Computed values

Task: estimate the harmonic transition-state theory on rev-vdW-DF2 result for CH<sub>3</sub>OH* dissociation into CH<sub>3</sub>O* + H* on the Mo(110) surface at an acac coverage of 2.3 nm⁻² (1.75 nm² cell, acac: acetylacetonate) (remark: this method missed its lab check on clean surfaces' barriers; the layer has a lower arrangement that the search missed; the barrier may be too high, as the path starts above the reactants' lowest state; any barrier to entering the layer is left out).
Answer: log10 of the reaction probability per collision from the gas (300 °C, if the layer doesn't block it) -0.4

Q: What does harmonic transition-state theory on r²SCAN+rVV10//rev-vdW-DF2 give for N<sub>2</sub>H<sub>4</sub>* → NH<sub>2</sub>NH* + H* on Ru(0001) already carrying 2.9 × 10¹⁴ PF<sub>3</sub>/cm² (1.02 nm² surface supercell) (remark: the same calculation in rev-vdW-DF2 missed its lab check on clean surfaces' barriers; any barrier to entering the layer is left out)?
A: The log10 of the reaction probability per collision from the gas (300 °C, if the layer doesn't block it) is 0.0.

Task: estimate the harmonic transition-state theory on rev-vdW-DF2 result for the dissociation of adsorbed H<sub>2</sub>O<sub>2</sub> into 2 adsorbed OH on Rh(111) with 3.0 preadsorbed CH<sub>2</sub>CHCH<sub>2</sub> per nm² (A = 1.01 nm²) (remark: this method missed its lab check on clean surfaces' barriers; any barrier to entering the layer is left out).
Answer: log10 of the reaction probability per collision from the gas (300 °C, if the layer doesn't block it) 0.0

Q: What does harmonic transition-state theory on r²SCAN+rVV10//rev-vdW-DF2 give for the dissociation of adsorbed SiH<sub>2</sub>I<sub>2</sub> into adsorbed SiHI<sub>2</sub> and H on the I-covered, Si-terminated Mo<sub>3</sub>Si(110) surface (5.9 I nm⁻²) (A = 1.35 nm²) (remark: the same calculation in rev-vdW-DF2 missed its lab check on clean surfaces' barriers; the layer rearranges into a higher form than its reference, and a lower one may exist; any barrier to entering the layer is left out)?
A: The log10 of the reaction probability per collision from the gas (300 °C, if the layer doesn't block it) is -10.9.

Task: estimate the harmonic transition-state theory on optB88-vdW//rev-vdW-DF2 result for NH<sub>3</sub>* → NH<sub>2</sub>* + H* on Ir(111) precovered with 1.9 hfac nm⁻² (1.61 nm² cell, hfac: hexafluoroacetylacetonate) (remark: the same calculation in rev-vdW-DF2 missed its lab check on clean surfaces' barriers; any barrier to entering the layer is left out).
Answer: log10 of the reaction probability per collision from the gas (300 °C, if the layer doesn't block it) -3.1

Task: estimate the harmonic transition-state theory on RPBE//rev-vdW-DF2 result for the reaction Si<sub>2</sub>Cl<sub>6</sub>* → 2 SiCl<sub>3</sub>* on Si-terminated CoSi<sub>2</sub>(111) precovered with 1.8 PF<sub>3</sub> per nm² (A = 1.12 nm²) (remark: a lower path, on which other bonds change too, may exist; only an estimate, as no saddle converged; may be too fast, as any rise to the separated fragments isn't counted).
Answer: log10 of the reaction probability per collision from the gas (300 °C, if the layer doesn't block it) -36.7

Q: What does harmonic transition-state theory on optB88-vdW//rev-vdW-DF2 give for SiH<sub>4</sub>* → SiH<sub>3</sub>* + H* on Cl-precovered, Si-terminated tetragonal MoSi<sub>2</sub>(112) (8.1 Cl/nm²) (A = 1.24 nm²) (remark: the same calculation in rev-vdW-DF2 missed its lab check on clean surfaces' barriers; the layer has a lower arrangement that the search missed; the surface itself rearranges; the layer rearranges into a higher form than its reference, and a lower one may exist; may include a further rebuilding of the surface; a lower path, on which other bonds change too, may exist)?
A: The log10 of the reaction probability per collision from the gas (300 °C, if the layer doesn't block it) is -13.0.

Task: estimate the harmonic transition-state theory on RPBE//rev-vdW-DF2 result for the Al(C<sub>2</sub>H<sub>5</sub>)<sub>3</sub>* → Al(C<sub>2</sub>H<sub>5</sub>)<sub>2</sub>* + C<sub>2</sub>H<sub>5</sub>* step on a mixed Al/Rh-terminated RhAl(110) slab carrying 9.9 co-adsorbed F per nm² (A = 1.01 nm²) (remark: the layer has a lower arrangement that the search missed; the surface itself rearranges; counts from the reactant's rearranged layer; the top may be too high, as its layer is in a higher form than the reactant's; the search may have missed a lower arrangement of the layer; may include a further rebuilding of the surface; any barrier to entering the layer is left out; may be too fast, as any rise to the separated fragments isn't counted).
Answer: log10 of the reaction probability per collision from the gas (300 °C, if the layer doesn't block it) -6.3

Q: What does harmonic transition-state theory on optB88-vdW//rev-vdW-DF2 give for dissociation of adsorbed Si<sub>2</sub>H<sub>6</sub> into 2 adsorbed SiH<sub>3</sub> on the Si-terminated NbSi<sub>2</sub>(10-12) surface precovered with 9.1 Cl per nm² (A = 1.53 nm²) (remark: the same calculation in rev-vdW-DF2 missed its lab check on clean surfaces' barriers; the layer has a lower arrangement that the search missed; the surface itself rearranges; counts from the reactant's rearranged layer; the top may be too high, as its layer is in a higher form than the reactant's; the search may have missed a lower arrangement of the layer; may include a further rebuilding of the surface; getting through the layer probably has a higher barrier; only an estimate, as no saddle converged)?
A: The log10 of the reaction probability per collision from the gas (300 °C, if the layer doesn't block it) is -16.1.